DFT results

amorphous InGaZnO4 of low density (5.24 g/cm³), Zn atom (bonded to 4 O at 1.90 to 2.10 Å), defect-free, quenched sample 6; LAK on r2SCAN geometries (remark: such values missed their lab check; a learned potential made the glass); ⁶⁷Zn NQCC (C_Q) 23.5 MHz